Simulation summary

According to DD-PBE0 on HSE06 geometries, Sc_Si–C_Si in 4H-carborundum (4H polytype, charge 0, spin 1/2, on the hexagonal site of Si and the quasi-cubic site of Si, about Cs symmetry, nucleus: C with 4 Si at 1.88 Å, 2.9 Å from the atom with the most spin, mean of 2 alike) has a carbon-13 contact hyperfine coupling of 17.5 MHz, a dipolar ¹³C hyperfine coupling constant T (A∥ = a_iso + 2T) of 5.17 MHz and a Voronoi spin population of the atom of 0.047 electrons.

According to HSE06, Be_C–Be_C in diamond (carbon) (charge +1, spin 1/2, about Cs symmetry, nucleus: C with 3 C at 1.50 to 1.57 Å and 1 Be at 1.60 Å, 4.06 Å from the atom with the most spin) has a carbon-13 contact hyperfine coupling of 25.1 MHz, a dipolar ¹³C hyperfine coupling constant T (A∥ = a_iso + 2T) of 9.90 MHz, a Voronoi spin population of the atom of 0.072 electrons, a s-orbital spin population in the atom's PAW sphere of 0.005 electrons and a p contribution to the site's PAW-sphere spin magnetisation of 0.051 electrons.